Formula, Symmetry, System, Theory, Result
NiAs-type BaO, -, -, DFT-r2SCAN, r2SCAN Boltzmann-transport lattice thermal conductivity κl along the best-conducting direction at room temperature 4.99 W/mK
NaSrMg, P3m1, compare: mixture, PBEsol against the same mixture, ΔE vs. competing-phase mixture (PBEsol) 29 meV atom⁻¹
Ti₃Ru₃AsP₂, P-62m, -, r²SCAN+rVV10, bulk modulus B0 230 GPa
BiScAlTe₃, R-3m, -, r²SCAN+D4, formation energy per atom -0.78 eV atom⁻¹